{"formula": "reaction HMe-amd* → Me-amd* + H* on Ni/Si-terminated NiSi(010) (axes b < a < c)", "case": "HMe-amd: N,N'-dimethylacetamidine, Me-amd: N,N'-dimethylacetamidinate", "xc": "rev-vdW-DF2", "transition-state N–H bond length for the bond being broken [Å]": 1.35, "modulus of the imaginary harmonic frequency of the transition structure on a rigid slab [cm-1]": 1101, "net atomic Bader charges summed over the adsorbate in the transition state [e]": -0.61, "ZPVE correction to the forward barrier height [eV]": -0.18}